Task: estimate the TPSS result for Hf2ZrCAs in R3m.
Answer: volume 17.7 Å³ per atom

Q: What does DFT (PBE) give for SnGeC14 in Amm2?
A: The volume is 7.5 Å³ per atom.